dication [TiO(C4H6O5)(H2O)4]²⁺ in water, distorted octahedral, singlet, ligand bound by 1 carboxyl O, protonated at alcohol O and carboxyl O ×2; ligand, in any protonation state: L-malate by B3LYP-D4/C-PCM with no outer waters -> Ti-O(carboxy) bond length 2.439 angstrom, Ti–O(oxido) bond length 1.611 angstrom, shortest Ti–OH2 bond length 2.048 angstrom, longest Ti–OH2 bond length 2.086 angstrom